Relaxed structures from a DFT study of As on Ga's site at the Ga core of the 90° Shockley partial in GaP (F-43m)

They can include metastable forms and reference structures, such as a clean host or a free molecule. Learned potentials proposed many of the starting structures, and made any amorphous part.

The defect in the dipole's cell (AsGa287P288, charge -2), relaxed in r2SCAN:
576
Lattice="18.8726 -18.9398 0.0166 21.1277 18.9398 -0.0294 0 0 15.4207" pbc="T T T"
P 19.662 -16.176 0.012
Ga 21.861 -15.378 0.014
P 15.076 -13.01 0.015
P 21.761 -13.016 0.009
Ga 17.308 -12.222 0.014
Ga 23.958 -12.199 0.009
P 10.557 -9.852 0.013
P 17.278 -9.854 0.012
P 23.929 -9.848 0.005
Ga 19.509 -9.072 0.01
P 19.543 -6.708 0.01
P 26.16 -6.718 0
Ga 28.379 -5.959 0.01
Ga 8.266 -5.867 0.003
Ga 15.096 -5.897 0.007
Ga 21.773 -5.92 0.004
P 21.894 -3.554 0
P 28.439 -3.597 -0.006
P 34.831 -3.632 -0.007
P 15.222 -3.535 0.005
Ga 3.674 -2.751 0.002
Ga 17.492 -2.753 0.009
P 3.387 -0.387 0.008
P 17.827 -0.402 0.014
Ga 1.122 0.401 0.003
Ga 20.059 0.406 -0.005
P 34.09 2.715 0.012
P 7.37 2.783 0.021
P 20.344 2.763 0.002
P 13.85 2.896 0.03
Ga 29.433 3.467 0.046
Ga 16.036 3.623 0.02
Ga 22.589 3.561 -0.009
Ga 36.313 3.563 -0.004
P 22.691 5.924 -0.004
P 29.436 5.862 0.012
P 16.089 5.967 0.01
Ga 11.692 6.733 -0.004
Ga 18.294 6.736 0.003
Ga 24.935 6.702 -0.006
Ga 31.681 6.688 -0.006
P 11.677 9.065 -0.006
P 18.302 9.089 0.003
P 24.961 9.072 -0.007
Ga 13.886 9.832 0.02
Ga 20.514 9.875 -0.005
Ga 27.197 9.867 -0.003
P 13.852 12.172 0.048
P 20.471 12.234 -0.007
P 27.168 12.24 -0.016
Ga 16.049 12.964 -0.007
Ga 22.687 13.025 -0.015
P 22.583 15.386 -0.022
Ga 18.125 16.156 -0.016
Ga 7.621 0.41 0.089
Ga 30.664 -2.889 0.171
Ga 13.394 0.6 0.269
P 31.269 -0.601 0.685
Ga 11.197 0.599 1.395
P 33.304 -0.588 1.674
P 11.782 -3.433 1.811
P 27.671 -0.462 1.809
P 16.333 -16.169 1.944
Ga 18.549 -15.374 1.941
P 18.434 -13.013 1.938
P 25.05 -12.979 1.929
Ga 13.913 -12.254 1.942
Ga 20.651 -12.228 1.937
P 13.908 -9.863 1.936
P 20.615 -9.866 1.935
P 27.22 -9.85 1.927
Ga 16.153 -9.068 1.942
Ga 22.83 -9.075 1.936
Ga 29.442 -9.131 1.933
Ga 9.441 -9.025 1.945
P 29.428 -6.802 1.929
P 16.192 -6.694 1.946
P 22.856 -6.718 1.931
P 9.45 -6.627 1.929
Ga 18.44 -5.914 1.94
Ga 25.072 -5.936 1.925
Ga 11.712 -5.819 1.884
P 25.161 -3.576 1.912
P 4.829 -3.531 1.942
P 18.567 -3.548 1.945
Ga 33.744 -2.907 1.933
Ga 20.819 -2.753 1.927
Ga 27.38 -2.821 1.913
Ga 14.131 -2.695 1.919
P 21.144 -0.398 1.912
Ga 23.416 0.4 1.857
Ga 37.771 0.41 1.903
P 4.087 2.764 1.922
P 10.578 2.847 1.87
P 17.063 2.767 1.946
P 23.707 2.755 1.907
Ga 32.838 3.425 1.928
Ga 25.995 3.508 1.907
Ga 6.255 3.616 1.916
Ga 19.275 3.563 1.938
Ga 12.741 3.686 1.927
P 32.794 5.838 1.917
P 19.37 5.926 1.933
P 26.063 5.889 1.914
P 12.78 6.009 1.939
Ga 14.994 6.732 1.939
Ga 21.592 6.718 1.928
Ga 28.318 6.673 1.946
Ga 8.373 6.757 1.899
P 14.99 9.071 1.946
P 21.618 9.082 1.926
P 28.337 9.067 1.925
Ga 17.193 9.862 1.934
Ga 23.846 9.872 1.922
P 17.145 12.213 1.935
P 23.813 12.239 1.918
Ga 19.345 13.011 1.921
Ga 26.042 13.043 1.918
P 19.233 15.367 1.914
Ga 21.428 16.171 1.901
P 21.135 18.535 1.879
Ga 31.627 -6.053 2.019
Ga 7.061 -2.688 1.969
P 14.647 -0.38 2.004
Ga 4.461 0.407 1.965
Ga 16.841 0.402 1.969
P 30.487 2.653 2.023
P 31.585 -3.724 2.12
P 6.739 -0.334 2.098
Ga 29.836 0.353 2.269
P 11.341 -0.352 3.589
Ga 26.623 0.348 3.742
P 12.813 -6.633 3.843
P 28.324 -3.766 3.83
Ga 24.115 -2.771 3.841
Ga 10.757 -2.646 3.784
P 3.281 -0.409 3.825
P 24.394 -0.414 3.82
P 36.592 -0.413 3.758
Ga 1.05 0.397 3.838
Ga 34.298 0.379 3.774
P 34.05 2.737 3.841
P 13.76 2.768 3.839
Ga 36.294 3.548 3.831
Ga 22.609 3.55 3.846
Ga 9.49 3.667 3.804
P 22.706 5.919 3.848
P 9.475 6.002 3.814
Ga 24.951 6.703 3.845
P 24.982 9.081 3.844
P 27.22 12.285 3.84
Ga 22.663 13.01 3.843
P 22.544 15.369 3.834
Ga 18.104 16.171 3.832
P 19.65 -16.178 3.869
Ga 21.856 -15.384 3.87
P 15.068 -13.023 3.866
P 21.747 -13.026 3.866
Ga 17.302 -12.232 3.865
Ga 23.95 -12.233 3.87
P 10.56 -9.866 3.867
P 17.277 -9.865 3.865
P 23.909 -9.882 3.865
Ga 19.507 -9.08 3.864
Ga 26.114 -9.108 3.858
Ga 12.793 -9.027 3.859
P 26.11 -6.771 3.855
P 19.543 -6.717 3.863
Ga 28.331 -6.082 3.855
Ga 15.079 -5.873 3.875
Ga 21.771 -5.927 3.861
Ga 8.338 -5.777 3.865
P 21.888 -3.565 3.853
P 34.814 -3.604 3.89
P 15.179 -3.502 3.889
P 8.361 -3.366 3.859
Ga 3.625 -2.767 3.857
Ga 17.471 -2.738 3.874
P 17.829 -0.39 3.929
Ga 13.55 0.387 3.923
Ga 20.087 0.401 3.872
P 27.085 2.696 3.854
P 20.362 2.759 3.859
P 7.299 2.888 3.854
Ga 15.966 3.553 3.865
P 16.053 5.915 3.867
P 29.429 5.86 3.895
Ga 18.264 6.706 3.861
Ga 31.682 6.674 3.852
Ga 11.68 6.751 3.862
P 11.668 9.081 3.858
P 18.282 9.066 3.862
Ga 13.887 9.814 3.881
Ga 20.495 9.86 3.854
Ga 27.222 9.894 3.851
P 13.859 12.144 3.912
P 20.449 12.22 3.852
Ga 16.035 12.982 3.868
Ga 30.448 -2.911 4.034
Ga 29.413 3.467 3.951
Ga 7.752 0.582 4.071
P 29.894 -0.603 4.46
Ga 9.946 0.575 5.206
P 27.838 -0.612 5.501
Ga 37.657 0.391 5.727
P 10.532 2.822 5.707
P 21.044 18.53 5.702
P 16.29 -16.178 5.794
Ga 18.515 -15.387 5.793
P 18.417 -13.023 5.795
P 25.044 -12.995 5.807
Ga 13.947 -12.214 5.797
Ga 20.639 -12.241 5.796
P 20.603 -9.878 5.795
P 27.217 -9.87 5.783
P 13.925 -9.837 5.786
Ga 16.166 -9.06 5.792
Ga 22.822 -9.1 5.8
Ga 29.432 -9.119 5.8
Ga 9.442 -9.038 5.796
P 29.415 -6.792 5.803
P 16.203 -6.693 5.79
P 22.84 -6.74 5.792
P 9.448 -6.643 5.79
Ga 25.054 -5.963 5.785
Ga 31.617 -6.026 5.844
Ga 18.448 -5.916 5.791
Ga 11.702 -5.818 5.788
P 4.794 -3.564 5.773
P 18.576 -3.555 5.79
P 25.128 -3.609 5.774
P 11.755 -3.427 5.795
Ga 27.349 -2.919 5.756
Ga 20.825 -2.759 5.785
Ga 33.695 -2.802 5.811
Ga 7.011 -2.704 5.757
Ga 14.078 -2.676 5.838
P 6.467 -0.394 5.752
P 21.149 -0.407 5.792
P 33.43 -0.442 5.762
Ga 4.279 0.382 5.782
Ga 23.388 0.4 5.775
P 4.068 2.755 5.779
P 17.032 2.759 5.796
P 23.696 2.755 5.778
Ga 19.262 3.546 5.783
Ga 25.973 3.524 5.771
Ga 32.92 3.541 5.807
Ga 6.247 3.6 5.801
Ga 12.732 3.58 5.77
P 12.759 5.934 5.775
P 19.362 5.912 5.784
P 26.056 5.899 5.778
P 32.847 5.914 5.78
Ga 8.372 6.73 5.753
Ga 14.966 6.706 5.796
Ga 21.588 6.702 5.775
Ga 28.31 6.684 5.811
P 14.974 9.053 5.81
P 21.612 9.066 5.776
P 28.334 9.071 5.785
Ga 17.176 9.853 5.79
Ga 23.84 9.853 5.771
P 17.129 12.206 5.797
P 23.798 12.217 5.765
Ga 19.325 13.014 5.776
Ga 26.024 13.019 5.761
P 19.204 15.373 5.769
Ga 21.397 16.172 5.755
P 31.57 -3.7 5.901
Ga 16.685 0.405 5.853
P 30.694 2.707 5.858
P 14.391 -0.325 5.979
Ga 31.258 0.392 6.074
P 9.754 -0.375 7.41
Ga 10.385 -2.66 7.624
P 24.536 -0.415 7.64
Ga 26.898 0.338 7.571
Ga 9.487 3.622 7.64
P 19.632 -16.184 7.716
Ga 21.842 -15.396 7.72
P 15.071 -13.016 7.728
P 21.745 -13.035 7.723
Ga 23.955 -12.254 7.746
Ga 17.3 -12.227 7.727
P 10.56 -9.86 7.73
P 17.274 -9.858 7.725
P 23.913 -9.897 7.731
Ga 19.504 -9.076 7.723
Ga 26.117 -9.11 7.713
Ga 12.798 -9.045 7.718
P 26.113 -6.771 7.713
P 12.835 -6.662 7.701
P 19.539 -6.711 7.723
Ga 28.32 -6.026 7.727
Ga 8.257 -5.88 7.71
Ga 15.095 -5.896 7.721
Ga 21.769 -5.924 7.719
P 28.36 -3.707 7.711
P 21.89 -3.56 7.714
P 34.785 -3.588 7.745
P 8.164 -3.526 7.695
P 15.22 -3.535 7.723
Ga 3.626 -2.77 7.703
Ga 17.491 -2.755 7.721
Ga 24.121 -2.753 7.701
P 3.186 -0.432 7.67
P 17.827 -0.406 7.732
P 36.669 -0.409 7.697
Ga 7.508 0.331 7.692
Ga 0.981 0.386 7.669
Ga 20.063 0.399 7.705
P 7.344 2.73 7.685
P 27.134 2.705 7.667
P 34.067 2.717 7.726
P 20.346 2.756 7.712
P 13.816 2.881 7.723
Ga 16.008 3.609 7.722
Ga 22.593 3.551 7.703
Ga 36.286 3.552 7.709
P 29.445 5.842 7.729
P 22.692 5.914 7.706
P 9.465 5.962 7.673
P 16.075 5.952 7.722
Ga 11.675 6.716 7.698
Ga 18.281 6.726 7.711
Ga 24.936 6.69 7.705
Ga 31.685 6.68 7.716
P 11.666 9.052 7.701
P 18.29 9.078 7.713
P 24.959 9.059 7.703
Ga 13.87 9.839 7.735
Ga 20.501 9.866 7.703
Ga 27.195 9.856 7.711
P 20.449 12.223 7.699
P 27.159 12.224 7.696
Ga 16.017 13.004 7.72
Ga 22.662 13.01 7.69
P 22.541 15.365 7.676
Ga 18.086 16.173 7.701
Ga 30.531 -2.862 7.827
P 30.188 -0.597 7.812
Ga 34.397 0.335 7.79
Ga 29.447 3.433 7.765
P 13.831 12.183 7.766
Ga 13.361 0.585 7.974
Ga 11.125 0.591 9.044
P 11.755 -3.399 9.52
Ga 18.532 -15.381 9.648
Ga 20.644 -12.234 9.646
P 13.91 -9.862 9.649
P 20.61 -9.873 9.648
P 27.218 -9.882 9.635
Ga 22.826 -9.089 9.65
Ga 29.44 -9.138 9.643
P 29.426 -6.81 9.639
P 22.846 -6.731 9.646
P 9.445 -6.624 9.639
Ga 25.06 -5.949 9.638
Ga 11.7 -5.795 9.595
P 4.783 -3.562 9.638
P 25.146 -3.593 9.63
Ga 20.816 -2.753 9.639
Ga 27.359 -2.823 9.62
Ga 6.974 -2.65 9.594
Ga 14.111 -2.69 9.629
P 27.666 -0.476 9.61
P 6.511 -0.375 9.604
P 21.134 -0.4 9.629
Ga 4.326 0.345 9.551
Ga 23.405 0.392 9.567
Ga 37.756 0.397 9.615
P 4.064 2.72 9.619
P 23.709 2.748 9.62
P 10.567 2.848 9.553
P 17.048 2.763 9.648
Ga 6.273 3.465 9.632
Ga 26.002 3.499 9.614
Ga 19.265 3.556 9.641
Ga 12.733 3.682 9.627
P 32.803 5.835 9.639
P 19.364 5.918 9.638
P 26.065 5.883 9.626
P 12.772 6.006 9.644
Ga 8.367 6.717 9.601
Ga 14.986 6.734 9.648
Ga 21.586 6.71 9.632
P 21.609 9.072 9.631
P 28.339 9.057 9.638
Ga 17.185 9.865 9.64
Ga 23.835 9.86 9.627
P 17.136 12.215 9.638
P 23.793 12.221 9.62
Ga 19.334 13.013 9.628
Ga 26.017 13.027 9.623
P 19.221 15.366 9.618
Ga 21.413 16.167 9.606
P 21.111 18.529 9.6
P 16.32 -16.175 9.655
P 25.065 -13.085 9.662
P 18.429 -13.018 9.65
Ga 13.914 -12.252 9.658
Ga 16.153 -9.067 9.654
Ga 9.44 -9.024 9.658
P 16.191 -6.693 9.66
Ga 31.602 -5.962 9.714
Ga 18.439 -5.915 9.652
P 18.565 -3.55 9.658
Ga 33.721 -2.712 9.677
P 14.611 -0.374 9.721
P 33.236 -0.432 9.663
Ga 16.815 0.4 9.68
P 30.532 2.624 9.738
Ga 32.861 3.417 9.664
Ga 28.325 6.657 9.658
P 14.983 9.075 9.655
P 31.566 -3.619 9.779
Ga 29.983 0.288 9.921
P 11.25 -0.294 11.32
Ga 34.472 0.362 11.434
P 12.808 -6.624 11.549
P 28.327 -3.771 11.535
P 8.331 -3.328 11.514
Ga 10.719 -2.608 11.495
P 3.298 -0.412 11.529
P 24.362 -0.417 11.544
Ga 1.072 0.394 11.544
Ga 26.571 0.361 11.453
P 13.755 2.78 11.549
Ga 22.602 3.553 11.547
Ga 9.554 3.659 11.521
P 9.48 5.992 11.527
Ga 24.948 6.708 11.548
P 27.217 12.291 11.542
Ga 22.665 13.01 11.547
P 22.547 15.368 11.538
P 19.653 -16.181 11.575
Ga 21.857 -15.387 11.557
P 15.081 -13.014 11.579
P 21.751 -13.03 11.572
Ga 23.961 -12.257 11.568
Ga 17.308 -12.226 11.576
P 10.557 -9.864 11.581
P 17.28 -9.861 11.577
P 23.916 -9.901 11.571
Ga 19.508 -9.078 11.575
Ga 26.118 -9.118 11.562
Ga 12.789 -9.022 11.567
P 26.114 -6.781 11.563
P 19.543 -6.716 11.575
Ga 28.334 -6.084 11.561
Ga 15.075 -5.869 11.584
Ga 21.768 -5.924 11.57
Ga 8.327 -5.748 11.561
P 21.883 -3.564 11.567
P 34.83 -3.593 11.57
P 15.171 -3.498 11.596
Ga 3.627 -2.769 11.558
Ga 24.109 -2.775 11.552
Ga 17.464 -2.738 11.583
P 17.813 -0.389 11.637
P 36.729 -0.404 11.556
Ga 13.496 0.402 11.63
Ga 20.07 0.403 11.58
P 27.083 2.694 11.57
P 34.091 2.728 11.573
P 7.38 2.795 11.646
P 20.355 2.761 11.564
Ga 15.965 3.555 11.57
Ga 36.306 3.559 11.551
P 29.436 5.833 11.61
P 16.055 5.918 11.573
P 22.703 5.922 11.554
Ga 18.267 6.705 11.565
Ga 31.683 6.672 11.563
Ga 11.689 6.754 11.572
P 11.67 9.084 11.57
P 18.285 9.063 11.563
P 24.98 9.086 11.55
Ga 13.883 9.844 11.581
Ga 20.497 9.86 11.559
Ga 27.222 9.9 11.556
P 13.852 12.181 11.596
P 20.452 12.219 11.555
Ga 16.039 13.001 11.568
Ga 18.125 16.176 11.551
Ga 30.449 -2.906 11.739
Ga 29.428 3.424 11.652
As 7.991 0.555 11.911
P 29.911 -0.609 12.28
P 27.832 -0.604 13.189
Ga 10.117 0.696 13.157
Ga 27.358 -2.907 13.446
Ga 7.056 -2.691 13.442
P 33.498 -0.439 13.41
Ga 4.349 0.427 13.439
P 16.323 -16.171 13.513
Ga 18.54 -15.378 13.505
P 18.43 -13.016 13.506
P 25.061 -12.999 13.512
Ga 13.949 -12.214 13.502
Ga 20.648 -12.234 13.502
P 20.611 -9.872 13.503
P 27.227 -9.86 13.493
P 13.925 -9.837 13.492
Ga 16.166 -9.059 13.501
Ga 22.827 -9.087 13.495
Ga 29.442 -9.108 13.514
Ga 9.438 -9.022 13.502
P 29.434 -6.775 13.51
P 16.202 -6.693 13.498
P 22.849 -6.729 13.496
P 9.441 -6.621 13.491
Ga 25.065 -5.96 13.49
Ga 18.446 -5.915 13.501
Ga 11.699 -5.809 13.493
P 18.572 -3.554 13.498
P 25.141 -3.608 13.484
P 4.823 -3.53 13.479
P 11.75 -3.414 13.492
Ga 20.819 -2.757 13.494
Ga 33.745 -2.804 13.49
Ga 14.074 -2.668 13.544
P 21.131 -0.403 13.503
P 6.595 -0.323 13.541
Ga 23.358 0.414 13.477
Ga 37.803 0.409 13.464
P 4.084 2.781 13.479
P 17.033 2.764 13.504
P 23.686 2.765 13.485
P 10.613 2.934 13.466
Ga 25.96 3.545 13.464
Ga 32.945 3.535 13.506
Ga 6.269 3.594 13.546
Ga 12.813 3.64 13.502
Ga 19.262 3.552 13.49
P 19.366 5.919 13.492
P 26.05 5.914 13.484
P 32.847 5.909 13.492
P 12.787 5.978 13.49
Ga 8.386 6.738 13.468
Ga 14.992 6.736 13.501
Ga 21.591 6.711 13.483
Ga 28.308 6.689 13.507
P 14.988 9.078 13.507
P 21.618 9.077 13.485
P 28.333 9.078 13.49
Ga 17.195 9.857 13.491
Ga 23.847 9.868 13.479
P 17.152 12.203 13.486
P 23.813 12.236 13.473
Ga 19.348 13.014 13.485
Ga 26.042 13.041 13.467
P 19.242 15.37 13.478
Ga 21.435 16.175 13.472
P 21.172 18.541 13.467
Ga 31.639 -6.018 13.552
P 31.609 -3.683 13.604
Ga 16.675 0.411 13.559
P 30.707 2.687 13.603
P 14.375 -0.315 13.678
Ga 31.33 0.382 13.866
P 9.826 -0.38 15.223
Ga 26.843 0.379 15.24
P 24.529 -0.408 15.328
Ga 34.538 0.363 15.323
Ga 26.142 -9.069 15.419
Ga 12.799 -9.047 15.422
P 12.836 -6.666 15.401
P 8.182 -3.5 15.414
Ga 24.127 -2.756 15.402
Ga 10.423 -2.685 15.356
P 36.755 -0.416 15.392
P 27.118 2.729 15.364
Ga 9.521 3.669 15.394
P 9.477 5.998 15.4
